formula; system; method; remark; result
bare Ru(0001); "reaction Hf(MeCp)2Me(OMe) → Hf(MeCp)2(OMe)* + Me* (Hf(MeCp)2Me(OMe) = methoxo(methyl)bis(methylcyclopentadienyl)hafnium) at a full inhibitor layer of butanethiol (bound by BuSH → C4H9S* + ½ H2; 5.7 per nm²), 1.57 nm² cell, gas at 10 Pa"; transition-state theory on optB88-vdW//r2SCAN+rVV10; "not checked against measurements; a surface atom is drawn up, over an unknown barrier; from a constrained structure, not a true saddle; the inhibitors move aside, over an unknown barrier; with estimated vibrations"; "Arrhenius activation energy of the reaction from the adsorbed state (250 °C) 6.34 eV; log10 of the rate constant of the reaction from the adsorbed state in s⁻¹ (250 °C) -50.7; log10 of the reaction probability per collision (250 °C) -62.6"
amorphous Si₃N₄ surface with 4.3 NH₂ nm⁻² and 4.3 NH nm⁻²; "reaction N-H* + HfCl4 → N-HfCl3* + HCl at a full inhibitor layer of acetic acid (bound by AcOH + NH2* → C2H3O2* + NH3; 4.3 per nm²), less one molecule per cell,, surface cell area 1.16 nm², p = 10 Pa"; transition-state theory on optB88-vdW//r2SCAN+rVV10; "not checked against measurements; its edge-sharing tetrahedra may be unusually reactive; one patch of a glass that a learned potential made; the slab has a lower form; with estimated vibrations"; "Arrhenius activation energy of the reaction from the adsorbed state (250 °C) 1.52 eV; log10 of the rate constant of the reaction from the adsorbed state in s⁻¹ (250 °C) -1.6; log10 of the reverse rate constant in s⁻¹ (250 °C) 12.3; log10 of the reaction probability per collision (250 °C) -0.1"